At the PBEsol level, CaAg3Ga2 (Cmmm) shows an atomic volume of 19.0 Å³ per atom.

According to r2SCAN+rVV10, Mg2NiAu4 (I4/mmm) has an atomic volume of 17.1 Å³ per atom.

At the PBEsol level, AgLi2PS4 (I-42m) shows an atomic volume of 19.4 Å³ per atom.

According to PBEsol, Sc4Y3N7 (Immm) has an atomic volume of 12.5 Å³ per atom.

According to AM05, Ta2Pd (I4/mmm) has an atomic volume of 16.4 Å³ per atom.

At the PBEsol level, Be2Si2P3As (C2) shows an atomic volume of 17.0 Å³ per atom.

At the HSE06 level, MgPtPd2 (P4/mmm) (under biaxial strain of +1% in the (001) plane) shows an atomic volume of 15.3 Å³ per atom.

At the r2SCAN0 level, InAl3P2As2 (R3m) shows an atomic volume of 22.7 Å³ per atom.

At the PBEsol level, Ag2HgGeSe3Te (Cm) shows an atomic volume of 27.0 Å³ per atom.

According to PET-MAD-S 1.6 (machine-learned potential), NaBrF2 (P6_3/mmc) has an atomic volume of 18.2 Å³ per atom.

At the r2SCAN level, SrLaZnNbO6 (P1) (remark: doubtful) shows an atomic volume of 12.8 Å³ per atom.

According to r2SCAN, SrCuFeB2 (I-4m2) has an atomic volume of 14.2 Å³ per atom.